Formula & Symmetry & Case & Theory & Result \\
\hline
Al$_3$Cu (10-10) surface & No. 164 & film thickness 9.7 Å & GGA-PBE & work function φ 4.04 eV \\
molybdenum monoboride (MoB) & No. 141 & (110) surface, film thickness 4.4 Å & GGA-PBE & surface formation energy 2.66 J/m2 \\